[DFT-PBEsol] Ba2HgSOBr2 [Cm]: low-frequency dielectric constant = 10.0
[DFT (r2SCAN)] orthorhombic barium disilicide, +1.5% axial strain along [001] at fixed cross-section (remark: doubtful): low-frequency dielectric constant = 17.6